HoGa2 (space group P6/mmm) / DFT-r2SCAN / intrinsic resistivity at 300 K: 30.3 μΩ-cm
LaAl2Si2 (space group P-3m1) / DFT-PBEsol / intrinsic resistivity at 300 K: 19.1 μΩ-cm
L12 LaPd3 (space group Pm-3m) / DFT-PBEsol / intrinsic resistivity at 300 K: 7.4 μΩ-cm
Zr2TlN MAX phase / DFT-PBEsol / intrinsic resistivity at 300 K: 34.5 μΩ-cm
LiPd2CuH (space group P4/mmm) / DFT-r2SCAN / intrinsic resistivity at 300 K: 12.1 μΩ-cm
CsCl-type LuCd (space group Pm-3m) / DFT-r2SCAN / intrinsic resistivity at 300 K: 15.7 μΩ-cm
CaCd2 (space group Imma) / DFT-PBEsol / intrinsic resistivity at 300 K: 20.8 μΩ-cm
NiAs-type ScTe / DFT-r2SCAN / intrinsic resistivity at 300 K: 43.8 μΩ-cm
Li2PtIn (space group F-43m) / DFT-PBEsol / intrinsic resistivity at 300 K: 8.8 μΩ-cm
ScCuBe4 (space group Cmmm) / DFT-r2SCAN / intrinsic resistivity at 300 K: 11.0 μΩ-cm
BaRuP (space group P4/nmm) / DFT-r2SCAN / intrinsic resistivity at 300 K: 47.0 μΩ-cm
Zr2Ge2SbTe (space group P4mm) / DFT-PBEsol / intrinsic resistivity at 300 K: 28.9 μΩ-cm
CsIr2P2 (space group I4/mmm) / DFT-r2SCAN / intrinsic resistivity at 300 K: 21.5 μΩ-cm
Ta3C2 (space group R-3m) / DFT-r2SCAN / intrinsic resistivity at 300 K: 14.3 μΩ-cm
NaPd2Zn3 (space group P6/mmm) / DFT-PBEsol / intrinsic resistivity at 300 K: 7.0 μΩ-cm
Ca2Pd3Be (space group R-3m) / DFT-PBEsol / intrinsic resistivity at 300 K: 12.5 μΩ-cm
shandite-type Pd3Tl2S2 / DFT-r2SCAN / intrinsic resistivity at 300 K: 69.2 μΩ-cm
Li3Ag3In2 (space group R3m) / DFT-PBEsol / intrinsic resistivity at 300 K: 9.8 μΩ-cm
CaAg2 (space group Fd-3m) / DFT-r2SCAN / intrinsic resistivity at 300 K: 12.8 μΩ-cm
TiAl3-type TaGa3 / DFT-r2SCAN / intrinsic resistivity at 300 K: 26.1 μΩ-cm
Hf3HgB4 (space group Pmmm) / DFT-r2SCAN / intrinsic resistivity at 300 K: 18.5 μΩ-cm
Zr2CN (space group P4/mmm) / DFT-PBEsol / intrinsic resistivity at 300 K: 13.1 μΩ-cm
Ca2Pd2Ag (space group Immm) / DFT-r2SCAN / intrinsic resistivity at 300 K: 7.2 μΩ-cm
LiSn (space group P2/m) / DFT-r2SCAN / intrinsic resistivity at 300 K: 15.1 μΩ-cm; vs lab value: resistivity = 30.1 μΩ cm (323 K, electrical conductivity)